Computed values

## triclinic HfZrO4(110) [baddeleyite (110)] with a WN(10-10) overlayer
r2SCAN+rVV10 results
remark: this method failed a lab check: work of separation
W_sep: 1.55 J/m^2

## VRh3 on AlN(10-10)
r2SCAN results
specific interfacial energy: 2.33 J/m^2

## CdZnTe2(100) [zincblende (110)] grown on CaF2(110)
r2SCAN+rVV10 with HSE06 band edges results
valence band step from CaF2 to CdZnTe2: 4.62 eV
conduction band step from CaF2 to CdZnTe2: -3.34 eV

## Hf2Cu on diamond(110)
r2SCAN with HSE06 band edges results
remark: this method failed its lab check
barrier height ΦBn: 4.27 eV
barrier height ΦBp: 1.03 eV

## I4/mcm V5Si3(110) on P6322 Ni3N(0001)
r2SCAN+rVV10 results
W_sep: 5.39 J/m^2
shortest interatomic distance across the interface: 1.86 Å
ΔΦ (V5Si3 relative to Ni3N): -1.35 eV

## MnF2(101) with a CaNb2O4(010) overlayer
r2SCAN+rVV10 results
W_sep: 0.76 J/m^2
shortest interatomic distance across the interface: 2.36 Å
interface dipole (ID): -0.46 eV

## ZnSe(100) with a TbMg(100) overlayer
r2SCAN+rVV10 results
remark: this method failed a lab check: work of separation
W_sep: 2.76 J/m^2

## TaN(110)/monolayer WSe2 junction
r2SCAN+rVV10 results
unrelaxed work of adhesion: 1.218 J/m^2
monolayer–substrate separation: 2.61 Å
work function Φ of the contact: 4.380 eV
vacuum level (VL) shift due to the added sheet: -0.363 eV